Computed values

Compound	Functional	Result
Mo Σ5(310) GB + O_i (site 1) + C_i (site 2) + S_Mo (tight site)	PET-MAD (a learned potential)	E_seg per defect -1.36 eV; GB expansion eGB 1.50 Å
oxygen on the (0001) face of cobalt	PET-MAD (a learned potential)	adsorption energy ΔE_O at θ = 1/4 ML -4.10 eV; incremental adsorption energy of O from 1/4 to 1/2 ML coverage -3.32 eV; incremental adsorption energy of O from 1/2 to 1 ML coverage -1.97 eV; perpendicular stretch frequency ν⊥ of O adatoms at 1/4 ML 553 cm^-1
S for Si in the film (site 8, with 5 Ti and 3 Si as neighbours) at a contact of amorphous Ti0.50Si0.50 on Si, wide sample 9	a tunnelling model on r²SCAN (VASP, relaxed)	common logarithm of the specific contact resistance ρc in Ω·cm² -9.13
O/Pt/Pd/Pt(111) at +2% strain	r²SCAN (VASP, free layers: 2, k points: 12, layers: 4, spin orbit: False)	adsorption energy ΔE_O at θ = 1/4 ML -1.47 eV; incremental adsorption energy of O from 1/4 to 1/2 ML coverage -0.882 eV; adsorbate-induced work function change at 1/4 ML 0.07 eV; perpendicular stretch frequency ν⊥ of O adatoms at 1/4 ML 419 cm^-1
a (10-11) grain boundary in Ru with C in hole 1 and O in hole 3	LDA (CP2K, on a learned potential's structure)	specific resistance γR 1.170 fΩ m²
B hopping along Si³⁺-O-Si⁴⁺ at a thick rough Si(001)/SiO2 interface, model C (across 12: Si-O-Si 135°) at -4.0% strain with charge +1	PET-MAD (a learned potential)	energy after the jump minus energy before -1.09 eV; activation barrier Ea for the diffusion jump 1.50 eV
B_Si at the a-Ti₀.₅₀Si₀.₅₀/Si contact (plane 5, site 1, 4 Si neighbours, sample 14)	a tunnelling model on r²SCAN (VASP, relaxed)	common logarithm of the specific contact resistance ρc in Ω·cm² -9.39
atom of rubidium migrating along Si(0)–Si(II)–O at the model A (001) Si–SiO₂ interface (entry 12, 2.33 Å Si–Si bond, 138° Si–O–Si angle)	PET-MAD (a learned potential)	ΔEf referenced to the same atom in the Si crystal -4.45 eV; activation barrier Ea for the diffusion jump 0.0205 eV